MACE-MPA-0 (machine-learned potential) run on AgCu in P21/m (remark: without LO-TO splitting) finished: top optical phonon = 197 cm⁻¹
DFT-HSE06 run on Pd₂ZrPb₃ in No. 42 (remark: without LO-TO splitting) finished: top optical phonon = 158 cm⁻¹